According to r2SCAN+U, Co₂Sc₂O₃Se₂ (Immm, #71) has a shear modulus of 48 GPa and a Young's modulus of 126 GPa.

At the DFT-r2SCAN level, Mn₂VGa intermetallic (P4/mmm, #123) shows a shear modulus of 72 GPa and a Young's modulus of 175 GPa.

According to r2SCAN+rVV10, LiAl₂Te₃I (Cm, #8) has a shear modulus of 12 GPa and a Young's modulus of 31 GPa.

At the DFT-r2SCAN level, Mn₃SiC (R3̄m, #166) shows a shear modulus of 70 GPa and a Young's modulus of 169 GPa.

At the DFT-r2SCAN level, antiperovskite Ti3InC (Pm-3m) shows a shear modulus of 99 GPa and a Young's modulus of 245 GPa.

According to r2SCAN+rVV10, theta-Al2O3 (C2/m) has a shear modulus of 114 GPa and a Young's modulus of 288 GPa. Experiment gives Al2O3 (corundum, R-3c) a shear modulus of 163.2 GPa (298 K, isotropic average). Experiment gives Al2O3 (rhombohedral, R-3c) a Young's modulus of 400 GPa (ceramic, 293 K).

According to DFT-r2SCAN, Ba₂HBr₂F (P4/nmm, #129) has a shear modulus of 18 GPa and a Young's modulus of 47 GPa.

At the DFT-r2SCAN level, CdZn4S5 (P3m1) shows a shear modulus of 30 GPa and a Young's modulus of 78 GPa.